At the the Bethe-Salpeter equation (on r2SCAN's bands) level, InBF4 [F-43m] shows a binding energy of the lowest singlet exciton by the Bethe-Salpeter equation of 1.381 eV, a height of the first bright exciton above the lowest singlet of 0.000 meV, a total oscillator strength of the first bright exciton of 16.49 per nm³, a best-polarised oscillator strength of the first bright exciton of 16.5 per nm³ and a height of the lowest singlet exciton above the lowest triplet of 1831.6 meV. At the the Bethe-Salpeter equation (on r2SCAN's bands) level, Li2(NH2)Br [Pmmn] shows a binding energy of the lowest singlet exciton by the Bethe-Salpeter equation of 1.356 eV, a height of the first bright exciton above the lowest singlet of 0.000 meV, a total oscillator strength of the first bright exciton of 1.59 per nm³, a best-polarised oscillator strength of the first bright exciton of 4.8 per nm³ and a height of the lowest singlet exciton above the lowest triplet of 279.4 meV.